We ran GGA-PBEsol on Sc2TaNbO8 in P1, no. 1 and found that its directionally averaged hole effective mass (harmonic mean) is 3.719 m_e and its mixing energy relative to ScTaO4 and ScNbO4 in the Pc structure is 0.472 meV/atom.
We ran LDA (VWN) on a freestanding sheet of WSSe in P-3m1, no. 164 (3L) and found that its directionally averaged hole effective mass (harmonic mean) is 0.680 m_e.
When InGaAlAs3 in Imm2, no. 44 is calculated with LDA, the directionally averaged hole effective mass (harmonic mean) is 0.065 m_e.
When InGa2AlO6 in R3, no. 146 is calculated with r2SCAN+rVV10 (remark: doubtful), the directionally averaged hole effective mass (harmonic mean) is 1.595 m_e.